Simulation summary

Within scalar-relativistic PBE0, a system of two uncharged Y atoms in free space (lowest electronic state found, spin-unrestricted) (remark: unlike r2SCAN's) is found to have a net number of unpaired spins (1.8 Å apart) of 0.00 and a net number of unpaired spins (2.4 Å apart) of 0.00.
Y on N's site in free-standing monolayer h-BN was studied in dielectric-dependent range-separated hybrid r2SCAN (remark: the same atoms are lower as another defect; the conduction band edge is a weakly bound state; such values missed their lab check), where its transition level below conduction band (+1/0) equals 4.24 eV and its transition level below conduction band (0/-1) equals 1.94 eV.
the surface reaction NH2* + O* ⟶ NH* + OH* on the N/Ti-terminated TiN(100) slab was studied in harmonic transition-state theory on optB88-vdW//rev-vdW-DF2 (remark: the same calculation in rev-vdW-DF2 missed its lab check on barriers), where its log10 of the forward rate constant in s⁻¹ (200 °C, per site at unit coverages) equals 6.2, its log10 of the forward rate constant in s⁻¹ (300 °C, per site at unit coverages) equals 7.2, its log10 of the forward rate constant in s⁻¹ (400 °C, per site at unit coverages) equals 7.9 and its log10 of the backward rate constant in s⁻¹ (300 °C, per site at unit coverages) equals 12.3.
Rhodium incorporated on the indium sublattice (Rh_In) in bixbyite diindium trioxide in Ia-3 (S6-symmetric In site, neutral, 1e20 defects/cm³) was studied in r2SCAN + T-matrix and Boltzmann transport (remark: this method missed its lab check), where its mean phonon-defect scattering rate from the mass change alone (0.5 THz) equals 0.00017 ns⁻¹, its mean phonon-defect scattering rate from the mass change alone (1 THz) equals 0.0027 ns⁻¹, its mean phonon-defect scattering rate from the mass change alone (1.5 THz) equals 0.015 ns⁻¹, its mean phonon-defect scattering rate from the mass change alone (2 THz) equals 0.057 ns⁻¹, its mean phonon-defect scattering rate from the mass change alone (3 THz) equals 0.89 ns⁻¹ and its mean phonon-defect scattering rate from the mass change alone (4 THz) equals 1.1 ns⁻¹.